compound; system; theory; result
MoS2; recoiling S atom, 2H polytype, 3-fold Mo-coordinated, 150-atom supercell at 0 K, r2SCAN+rVV10 lattice constants, recoil along [-0.18 -0.82 1 0.12], 50° from the nearest bond direction, impact parameter 0.8 Å to the Mo atom 3.9 Å ahead; r2SCAN molecular dynamics; "maximum PKA displacement at a recoil energy of 6.91 eV 1.27 Å; maximum PKA displacement at a recoil energy of 9.95 eV 1.91 Å; maximum PKA displacement at a recoil energy of 11.9 eV 2.44 Å; maximum PKA displacement at a recoil energy of 14.3 eV 2.79 Å; maximum PKA displacement at a recoil energy of 17.2 eV 3.14 Å; maximum PKA displacement at a recoil energy of 20.6 eV 4.13 Å"
Sb2Te3; recoiling Te atom, tetradymite structure, bonded to 3 Sb, 140-atom cell at 0 K, at r2SCAN+rVV10's lattice, kicked about 3° off the line of one of its bonds, away from that neighbour, 86° from pointing at a bonded neighbour, 122° from the c axis, on a line that passes 1.2 Å from the Te atom 3.7 Å ahead; r2SCAN molecular dynamics; "maximum PKA displacement at a recoil energy of 6.91 eV 2.41 Å; maximum PKA displacement at a recoil energy of 8.29 eV 2.65 Å; maximum PKA displacement at a recoil energy of 9.95 eV 3.02 Å; maximum PKA displacement at a recoil energy of 10.9 eV 3.47 Å; maximum PKA displacement at a recoil energy of 11.9 eV 4.10 Å"